ordered AgCl₀.₂₅I₀.₇₅ in P3m1, No. 156, uniaxial [112̄0] strain of +2%, laterally clamped by PBE+D3(BJ) → mean distance to the nearest neighbour 2.786 Å, shortest distance from Cl to its first shell of neighbours 2.635 Å, longest distance from Cl to its first shell of neighbours 2.713 Å
NaLiTa2O6 in R32, +4.5% uniaxial strain along [1-100], other dimensions held by PBE → mean distance to the nearest neighbour 2.022 Å, shortest distance from O to its first shell of neighbours 1.953 Å, longest distance from O to its first shell of neighbours 2.413 Å
Al₂Ga₂GeO₈ in C2/m, No. 12, lattice fixed to that of Ga₂Al₂SiO₈ by r²SCAN → mean distance to the nearest neighbour 1.780 Å, mean distance from the Ge site to its 6 nearest neighbours 1.880 Å
WPb2 in P6222, +2% biaxial strain in the (0001) plane, other dimensions held by PBEsol → mean distance to the nearest neighbour 2.972 Å, shortest distance from Pb to its first shell of neighbours 2.972 Å, longest distance from Pb to its first shell of neighbours 3.830 Å
Fe₂NaO₃ in P3̄m1, No. 164, uniaxial [11̄00] strain of +1.5%, laterally clamped by PBE (remark: not the ground state) → mean distance to the nearest neighbour 2.140 Å, shortest distance from Na to its first shell of neighbours 2.415 Å, longest distance from Na to its first shell of neighbours 2.422 Å
NbW₂TiO₈ in Pmmm, No. 47, lattice fixed to that of TiV₂NbO₈ by PBE → mean distance to the nearest neighbour 1.942 Å, mean distance from the W site to its 6 nearest neighbours 1.984 Å
NiPd₂MoGe₂ in P4̄m2, No. 115, -2.4% biaxial strain parallel to (100) by r²SCAN (remark: doubtful: the cells may differ in a second way, such as a distortion that only some of them made, so their differences needn't come from the stated change) → mean distance to the nearest neighbour 2.452 Å, shortest distance from Mo to its first shell of neighbours 2.510 Å, longest distance from Mo to its first shell of neighbours 2.590 Å
SnGeSiS6 in Cc, -3% biaxial strain in the (001) plane, other dimensions held by r²SCAN → mean distance to the nearest neighbour 2.185 Å, shortest distance from Sn to its first shell of neighbours 2.392 Å, longest distance from Sn to its first shell of neighbours 2.434 Å
wurtzite gallium(III) phosphide, uniaxial [0001] strain of -2.4%, laterally clamped by PBEsol → mean distance to the nearest neighbour 2.327 Å, shortest distance from P to its first shell of neighbours 2.327 Å, longest distance from P to its first shell of neighbours 2.337 Å
Ba2FeNbO6 in P4/mmm, +1.2% shear strain between [100] and [001] by PBE → mean distance to the nearest neighbour 2.154 Å, shortest distance from O to its first shell of neighbours 1.972 Å, longest distance from O to its first shell of neighbours 2.016 Å
InScYN₃ in C2/m, No. 12, under +2.25% shear between [010] and [001] by r²SCAN → mean distance to the nearest neighbour 2.287 Å, shortest distance from Sc to its first shell of neighbours 2.249 Å, longest distance from Sc to its first shell of neighbours 2.381 Å
Zn₂Hg₂SeTe₃ in R3m, No. 160, lattice fixed to that of Cd₂Zn₂SeTe₃ by PBE → mean distance to the nearest neighbour 2.678 Å, mean distance from the Hg site to its 4 nearest neighbours 2.765 Å
TaZrSnSe₆, two-dimensional structure by PBE → mean distance to the nearest neighbour 2.644 Å, height between the outermost atoms 3.123 Å, lattice constant a 6.633 Å, mean distance from the Sn site to its 6 nearest neighbours 2.806 Å
RuHfBa₂O₆ in Fm3̄m, No. 225, uniaxial [001] strain of +1.5%, laterally clamped by r²SCAN → mean distance to the nearest neighbour 2.198 Å, shortest distance from Hf to its first shell of neighbours 2.070 Å, longest distance from Hf to its first shell of neighbours 2.098 Å
NaAgO2 in C2/m, +1.5% shear strain between [010] and [100] by PBEsol → mean distance to the nearest neighbour 2.097 Å, shortest distance from Na to its first shell of neighbours 2.387 Å, longest distance from Na to its first shell of neighbours 2.422 Å
TiAl₂SrO₆ in P4/mmm, No. 123, lattice fixed to that of SrAl₂ZrO₆ by PBEsol → mean distance to the nearest neighbour 1.976 Å, mean distance from the Ti site to its 12 nearest neighbours 2.489 Å